Compound; Case; Functional; Remark; (+1/-1) charge transition level above the VBM of amorphous ZrO₂ [eV]; (+1/-1) charge transition level below the CBM of amorphous ZrO₂ [eV]; (+1/-1) charge transition level above the VBM of amorphous Al₂O₃ [eV]; (+1/-1) charge transition level below the CBM of amorphous Al₂O₃ [eV]
interstitial H near the interface of amorphous ZrO2 on amorphous Al2O3; 1.4 Å into the amorphous Al2O3 from interface 2, bonded to 1 O at charge +1, bonded to 1 Zr at charge -1; HSE06; "one site in one model; includes a wider rearrangement of the stack; its depth differs with its charge; this method missed its lab check"; 4.11; 0.95; 3.76; 1.68